* TiNb<sub>2</sub>MoSi<sub>8</sub> (C222), point defect Va<sub>Si</sub><sup>×</sup> (next to 1 Mo, 3 Nb, 9 Si and 1 Ti), 24-atom cell, from the pure elements: AM05 (remark: doubtful: it includes the strain energy of another functional's geometry) formation energy E<sub>f</sub> 2.33 eV
* PtNiGe<sub>2</sub>(010) surface (Pmc2<sub>1</sub>), 11.9 Å film: MACE-MPA-0 (machine-learned potential) specific surface energy 1.34 J/m2
* InGa4N5 (I-4), neutral Ga interstitial, 30-atom cell, from the pure elements: SCAN (remark: doubtful: it includes the strain energy of another functional's geometry) formation energy E<sub>f</sub> 7.28 eV
* MoAsBr (R3m), nanosheet, 1 layer: LDA cleavage energy E<sub>cl</sub> 0.54 J/m2
* cesium lead triiodide (CsPbI<sub>3</sub>) (I4/mcm), point defect S<sub>I</sub> (4-fold site), 16.7% S: RPBE (remark: doubtful) total spin magnetic moment of the cell 0.180 μ_B, maximum spin magnetic moment on a single atom 0.039 μ_B
* ordered AlSb<sub>0.5</sub>As<sub>0.25</sub>P<sub>0.25</sub> (P-42m): GW (G0W0@PBE) calculated electronic band gap 1.22 eV
* MoReS<sub>4</sub> (P-1), point defect P<sub>S</sub> (site 3 of 4), 1 in 16: LDA density of electronic states g(E) within roughly 0.4 eV on either side of the Fermi level 0.359 states/eV per atom
* ordered AlP<sub>0.5</sub>As<sub>0.25</sub>Sb<sub>0.25</sub> (R3m), point defect Se<sub>Sb</sub>, 1 in 4: PBE+D3 calculated max. energy gap near E<sub>F</sub> 0.615 eV, calculated HOMO-LUMO gap 0.000 eV
* ordered BiSbS<sub>1.5</sub>Te<sub>0.5</sub>Se (Pm): MACE-MPA-0+D3(BJ) (machine-learned potential) mean atomic volume 27.0 A^3/atom
* PbSiGe<sub>2</sub> (R3m), point defect Ga<sub>Pb</sub>, 25% Ga: r2SCAN density of electronic states g(E) within roughly 0.4 eV on either side of the Fermi level 0.155 states/eV per atom
* Ge<sub>2</sub>BiSbTe<sub>4</sub>Se (Cm): PET-MAD-S 1.6 (machine-learned potential) frequency of the highest optical mode at Γ in the computed cell 171.3 cm^-1
* LiFeSSe(11-20) surface (P3m1), 3.5 Å film: r2SCAN (remark: doubtful) specific surface energy 0.14 J/m2